DFT results

Task: estimate the PBEsol result for HfSnS2Se2 in P3m1, no. 156 (-1.5% (0001) biaxial strain).
Answer: computed minimum direct band gap 1.235 eV